DFT results

Task: estimate the PET-OMat-S (machine-learned potential) result for Ga3PBiSb [Imm2].
Answer: lowest zone-center optical phonon frequency (negative if imaginary) 42.27 cm⁻¹

Task: estimate the DFT-PBEsol result for rhombohedral Sb [R-3m] (+1.2% biaxial strain in the (0001) plane).
Answer: lowest zone-center optical phonon frequency (negative if imaginary) 78.51 cm⁻¹

Task: estimate the PET-OMat-S+D3(BJ) (machine-learned potential) result for ordered Hg0.5Zn0.5Te [P-4m2].
Answer: lowest zone-center optical phonon frequency (negative if imaginary) 27.66 cm⁻¹

Task: estimate the PET-OMAD-S (machine-learned potential) result for anatase TiO2.
Answer: lowest zone-center optical phonon frequency (negative if imaginary) 124.6 cm⁻¹

Task: estimate the CHGNet 0.3.0 (machine-learned potential) result for ScTaO4 [Cmc21].
Answer: lowest zone-center optical phonon frequency (negative if imaginary) -73.33 cm⁻¹

Task: estimate the DFT-PBEsol result for B1 HfN (-1% biaxial strain in the (001) plane).
Answer: lowest zone-center optical phonon frequency (negative if imaginary) 500.6 cm⁻¹

Task: estimate the PET-MAD-S 1.6 (machine-learned potential) result for NaBCl4 [Cmcm].
Answer: lowest zone-center optical phonon frequency (negative if imaginary) 10.73 cm⁻¹

Task: estimate the PET-OMat-S (machine-learned potential) result for YSc6InN8 [C2/m].
Answer: lowest zone-center optical phonon frequency (negative if imaginary) 123.7 cm⁻¹

Task: estimate the PET-OMAD-S (machine-learned potential) result for HfSnSe4 [Imma].
Answer: lowest zone-center optical phonon frequency (negative if imaginary) 30.85 cm⁻¹

Q: What does DFT (LDA) give for GaBAsP [R3m] (+1.5% uniaxial strain along [1-100], other dimensions held)?
A: The lowest zone-center optical phonon frequency (negative if imaginary) is 100.5 cm⁻¹.

Task: estimate the PET-OMAD-S (machine-learned potential) result for Ti2TaRu3 [P4/mmm].
Answer: lowest zone-center optical phonon frequency (negative if imaginary) 93.63 cm⁻¹

Q: What does DFT-PBE give for ordered Hf0.5Zr0.5SiO4 [I-4m2]?
A: The lowest zone-center optical phonon frequency (negative if imaginary) is 141.1 cm⁻¹, the mean electronic dielectric constant ε_∞ is 4.043, the directionally averaged long-wavelength refractive index is 2.011 and the refractive index difference n_e − n_o is 0.060.

Task: estimate the SevenNet-l3i5+D3(BJ) (machine-learned potential) result for CuAlF4 [Cmmm].
Answer: lowest zone-center optical phonon frequency (negative if imaginary) 26.83 cm⁻¹

Task: estimate the DFT (LDA) result for CuAu-ordered Ga2SbAs [P-4m2] (+1.6% biaxial strain in the (110) plane).
Answer: lowest zone-center optical phonon frequency (negative if imaginary) 62.70 cm⁻¹

Task: estimate the MACE-MPA-0 (machine-learned potential) result for GeGaInSe4 [I-4m2].
Answer: lowest zone-center optical phonon frequency (negative if imaginary) -126.9 cm⁻¹

Q: What does MACE-MPA-0 (machine-learned potential) give for ordered Ge0.75Si0.25 [P6_3mc] (-0.8% biaxial strain in the (0001) plane)?
A: The lowest zone-center optical phonon frequency (negative if imaginary) is 57.95 cm⁻¹.

Q: What does MACE-MPA-0 (machine-learned potential) give for YFeBC [P4mm]?
A: The lowest zone-center optical phonon frequency (negative if imaginary) is 45.74 cm⁻¹.

Task: estimate the Stillinger-Weber (force field) result for ordered ZnS0.5Te0.5 [R3m].
Answer: lowest zone-center optical phonon frequency (negative if imaginary) 84.83 cm⁻¹

Q: What does PET-OMat-S+D3(BJ) (machine-learned potential) give for TeSe [P3221] (-0.8% biaxial strain in the (0001) plane)?
A: The lowest zone-center optical phonon frequency (negative if imaginary) is 40.35 cm⁻¹.

Task: estimate the DFT-PBEsol result for CuSrH3 [Pm-3m].
Answer: lowest zone-center optical phonon frequency (negative if imaginary) 119.7 cm⁻¹

Q: What does DFT-PBE give for trigonal Te (+1.2% uniaxial strain along [1-100])?
A: The lowest zone-center optical phonon frequency (negative if imaginary) is 80.58 cm⁻¹.

Q: What does DFT (LDA) give for MoSeTe [P-6m2]?
A: The lowest zone-center optical phonon frequency (negative if imaginary) is 29.14 cm⁻¹.

Q: What does PET-MAD-S 1.6 (machine-learned potential) give for Zn2Pb2As3P [R3m]?
A: The lowest zone-center optical phonon frequency (negative if imaginary) is 29.42 cm⁻¹.

Task: estimate the PBE+D3(BJ) result for HfSSe [P2/m] (-3% biaxial strain in the (100) plane) (remark: doubtful).
Answer: lowest zone-center optical phonon frequency (negative if imaginary) -44.11 cm⁻¹

Task: estimate the DFT (r2SCAN) result for ordered Sn0.5Ge0.5O2 [Cmmm].
Answer: lowest zone-center optical phonon frequency (negative if imaginary) 133.2 cm⁻¹

Task: estimate the PET-OMAD-S+D3(BJ) (machine-learned potential) result for 2H-SnS2.
Answer: lowest zone-center optical phonon frequency (negative if imaginary) 211.1 cm⁻¹

Task: estimate the PET-OMAD-S (machine-learned potential) result for Mg6TeS2Se3 [C2].
Answer: lowest zone-center optical phonon frequency (negative if imaginary) 58.84 cm⁻¹

Task: estimate the SevenNet-0 (machine-learned potential) result for In2GeSiO7 [Cm].
Answer: lowest zone-center optical phonon frequency (negative if imaginary) 93.98 cm⁻¹

Q: What does MACE-MPA-0 (machine-learned potential) give for V3FeSi4 [R3]?
A: The lowest zone-center optical phonon frequency (negative if imaginary) is 121.2 cm⁻¹.

Q: What does DFT (LDA) give for HfMoN2 [P-3m1]?
A: The lowest zone-center optical phonon frequency (negative if imaginary) is 159.8 cm⁻¹.

Task: estimate the DFT (LDA) result for RuNiSi2 [P2_1] (+1.6% biaxial strain in the (100) plane).
Answer: lowest zone-center optical phonon frequency (negative if imaginary) 136.7 cm⁻¹

Q: What does r2SCAN+rVV10 give for CdS [P6_3/mmc]?
A: The lowest zone-center optical phonon frequency (negative if imaginary) is 62.57 cm⁻¹.